Calculated properties

titanium vanadium oxide TiV2O4 [Fd-3m, #227] by spin-polarised G₀W₀@HSE06 (with PBEsol+U's spin-orbit coupling added) => splitting of the conduction edge between the spins by G0W0 from HSE06 with spin-orbit coupling 0.00 eV, band gap by G0W0 from HSE06 with spin-orbit coupling 2.12 eV, margin from the conduction edge up to the lowest empty d level by G0W0 from HSE06 with spin-orbit coupling 0.00 eV
strontium copper oxide SrCu2O3 [Cmmm, #65] by spin-polarised G₀W₀@HSE06 (with r2SCAN+U's spin-orbit coupling added) => splitting of the conduction edge between the spins by G0W0 from HSE06 with spin-orbit coupling 0.00 eV, band gap by G0W0 from HSE06 with spin-orbit coupling 3.89 eV, margin from the conduction edge up to the lowest empty d level by G0W0 from HSE06 with spin-orbit coupling 0.00 eV